compound & symmetry & system & method & remark & result \\
\hline
TaHg5 & P4/mmm & - & r²SCAN & doubtful: it relaxed to a cell whose proportions differ from the given one's by over 8% & cell volume per atom 23.3 Å^3/atom \\
Hf2CrN & P63/mmc & - & HSE & not the ground state & density of electronic states g(E) within roughly 0.2 eV on either side of the Fermi level 0.418 states/eV per atom; electron spin polarization in an energy window around EF 7.93 %; maximum local spin moment 3.508 Bohr magnetons \\
ordered GaSi0.5Ge0.5O3 & P31m & pressure: 3 GPa & SevenNet-0 (machine-learned potential) & - & cell volume per atom 12.3 Å^3/atom \\
MgAu5P & P4/mmm & - & PBEsol+D3(BJ) & - & cell volume per atom 16.9 Å^3/atom \\
La2W & I4/mmm & - & r2SCAN+SOC & - & calculated VBM–CBM gap 0.00 eV \\
TiIr4Cu & F-43m & - & MACE-MPA-0 (machine-learned potential) & - & longitudinal sound velocity vl (polycrystalline) 4.417 km s⁻¹; transverse sound velocity vt of the polycrystalline aggregate 1.967 km s⁻¹; elastic-constant Debye temperature TD 264.1 K \\
RaMgBiH & P3m1 & - & SCAN+rVV10 & - & formation energy from the elements -0.71 eV per atom \\
W2TiMoSe8 & P3m1 & - & SCAN+rVV10 & doubtful: it includes the strain energy of another functional's geometry & formation energy from the elements -0.70 eV per atom \\
BiSeO & I4/mmm & - & MACE-MPA-0 (machine-learned potential) & - & elastic constant C11 118.2 GPa; elastic constant C12 76.70 GPa; elastic constant C13 48.30 GPa; elastic constant C33 127.0 GPa; elastic constant C44 -1.80 GPa \\
Mn2CuCd & F-43m & same cell size and shape as Mn2CuIn & GGA-PBEsol & - & mean nearest-neighbour (NN) spacing 2.643 angstrom; mean distance d_avg of the 8 nearest atoms from the Cd site 2.643 angstrom \\
ZrSnS4 & P-4m2 & uniaxial strain ∥ [001]: -1% & HSE & - & calculated VBM–CBM gap 1.81 eV \\
MoCrPt6 & P4/mmm & - & SevenNet-l3i5 (machine-learned potential) & - & cell volume per atom 15.4 Å^3/atom \\
RaPb2P2 & P-3m1 & - & r²SCAN & - & formation energy from the elements -0.41 eV per atom \\
Ni4V2Ge5 & Ibam & uniaxial strain ∥ [100]: -1% & HSE & - & density of electronic states g(E) within roughly 0.4 eV on either side of the Fermi level 0.417 states/eV per atom \\
CuFeBr2I2 & P1 & biaxially strained by +1% in the (010) plane & HSE & - & calculated VBM–CBM gap 2.03 eV \\
MnAu6Ag2 & C2/m & - & MGGAC & - & magnetization M 0.50 μB/atom \\